Computed values

r2SCAN gives the Ti-V-Sn compound Ti2VSn (Ama2) a plasma frequency of 2.29 eV, a r.m.s. Fermi speed of 2.18 ×10⁵ m/s, a ρλ of 22.6 ×10⁻¹⁶ Ω m², a minimum plasma frequency of 1.42 eV, a max. plasma freq. of 3.26 eV and a resistivity × MFP along the best axis of 13.1 ×10⁻¹⁶ Ω m².